Computed values

rock-salt niobium carbide [Fm-3m, no. 225], on the lattice of NbN / LDA / DOS within ~0.2 eV of EF: 0.344 states/eV per atom / mean Fermi velocity ⟨vF⟩: 8.476 10⁵ m/s
rutile VO2 [P42/mnm], -1.5% uniaxial strain along [001] / PBE+U / DOS within ~0.2 eV of EF: 0.552 states/eV per atom / spin polarization ratio near the Fermi energy: 100 % / maximum spin magnetic moment on a single atom: 1.165 Bohr magnetons
CaIn [Pm-3m, no. 221], -2% uniaxial strain along [111] / r²SCAN / DOS within ~0.2 eV of EF: 0.439 states/eV per atom / mean Fermi velocity ⟨vF⟩: 9.582 10⁵ m/s / E_strained − E_unstrained: 3.322 meV atom⁻¹ / uniaxial stress σ (positive in tension): -1.901 GPa
La2RuMnO6 [Fm-3m] / WC / DOS within ~0.2 eV of EF: 0.287 states/eV per atom / spin polarization ratio near the Fermi energy: -21.17 % / maximum spin magnetic moment on a single atom: 2.531 Bohr magnetons
Ta3Ti2C5 [C2/m, no. 12] / GGA-PBEsol / DOS within ~0.2 eV of EF: 0.299 states/eV per atom
MnNi2 [P-3m1, no. 164] / WC / DOS within ~0.2 eV of EF: 1.629 states/eV per atom / mean Fermi velocity ⟨vF⟩: 2.656 10⁵ m/s
Au3Ag5 [Pm] / WC / DOS within ~0.2 eV of EF: 0.280 states/eV per atom
KLaCr2O6 [P4/mmm, no. 123], at 8 GPa / GGA-PBEsol / DOS within ~0.2 eV of EF: 0.517 states/eV per atom / spin polarization ratio near the Fermi energy: 95.68 % / maximum spin magnetic moment on a single atom: 1.875 Bohr magnetons